Computed values

| Crystal | Symmetry | Case | Method | Remark | Result |
|---|---|---|---|---|---|
| α-Al2O3 | R-3c | P on Al's site, charge -1, spin 1/2, about C3 symmetry, nucleus: P with 3 O at 1.88 to 1.90 Å, part of the defect and with the most spin | hybrid DFT (HSE06) | - | Voronoi spin population of the atom 0.680 electrons; local p-channel spin population (PAW-sphere projection) 0.466 electrons; d contribution to the site's PAW-sphere spin magnetisation 0.017 electrons |
| the gas-phase dissociative ionization e⁻ + SiHFI2 → SiHFI⁺ + I + 2 e⁻ | - | - | r2SCAN-D4//ωB97X-D3(BJ) | not checked against measurements | thermodynamic energy threshold E<sub>thr</sub> at 0 K 10.93 eV |
| amorphous Si<sub>3</sub>N<sub>4</sub> with 4.3×10¹⁴ cm⁻² NH<sub>2</sub> and 4.3×10¹⁴ cm⁻² NH | - | reaction N-H* + HfCl4 → N-HfCl3* + HCl at a full inhibitor layer of benzotriazole (bound by benzotriazole + NH2* → C6H4N3* + NH3; 3.4 per nm²), less one molecule per cell,, A = 1.16 nm² per cell | ωB97M-V//r2SCAN+rVV10 | not checked against measurements; from a constrained structure, not a true saddle; its edge-sharing tetrahedra may be unusually reactive; one patch of a glass that a learned potential made; the slab has a lower form | transition-state energy relative to the separated reactants -0.27 eV; surface reaction barrier starting from the adsorbed state 1.31 eV; shift of the transition-state energy by the inhibitor, inhibited less uninhibited surface, each at its best site 1.06 eV |
| surface decomposition of CH<sub>3</sub>NH* to CH<sub>3</sub>N* + H* on the Al termination of Al<sub>3</sub>Ti(110) | - | - | harmonic transition-state theory on r2SCAN+rVV10//rev-vdW-DF2 | the same calculation in rev-vdW-DF2 missed its lab check on barriers | log10(k<sub>f</sub>/s⁻¹) at 200 °C 4.9; log10(k<sub>f</sub>/s⁻¹) at 300 °C 6.3; log10(k<sub>f</sub>/s⁻¹) at 400 °C 7.3; 300 °C reverse rate constant per site at unit coverages, log10(k/s⁻¹) 4.7 |
| 4H-SiC | - | P dopant on a C site next to a C vacancy defect (PC–VC), 4H polytype, charge 0, spin 1/2, on the hexagonal site of C and the quasi-cubic site of C, about Cs symmetry, nucleus: Si with 4 C at 1.88 to 1.90 Å, 3.11 Å from the atom with the most spin, mean of 2 alike | DD-PBE0 on HSE06 geometries | this charge is never the stable one; rough, as it's sensitive to the k-mesh; the isotropic part lacks core polarization | A<sub>iso</sub>(²⁹Si) -8.19 MHz; axial component b of the ²⁹Si hyperfine tensor (A∥ = a + 2b) -2.37 MHz |
| gas-phase fragmentation of the rearranged Co(O)H⁺ cation to O⁺ and neutral CoH | - | - | ωB97M-V//ωB97X-D3(BJ) | not checked against measurements; unsure, as CCSD(T) disagrees | reaction energy for dissociation at 0 K 11.06 eV |
| gas-phase reaction AsMe2(NH2) → AsMe2 + NH2 | - | - | a collision-limit estimate on CCSD(T)//PBE0-D3(BJ) | not checked against measurements | upper bound on log10(k∞/s⁻¹) at 200 °C -13.4; upper bound on log10(k∞/s⁻¹) at 300 °C -8.0; upper bound on log10(k∞/s⁻¹) at 400 °C -4.2 |
| isolated system of one neutral yttrium atom and one neutral lead atom | - | unrestricted formalism, lowest electronic state obtained | scalar-relativistic r2SCAN | - | net unpaired electron count at an internuclear distance of 0.35 Å 1; net unpaired electron count at an internuclear distance of 0.4 Å 3; net unpaired electron count at an internuclear distance of 0.45 Å 7; net unpaired electron count at an internuclear distance of 0.6 Å 3; net unpaired electron count at an internuclear distance of 0.7 Å 1; net unpaired electron count at an internuclear distance of 0.8 Å 1 |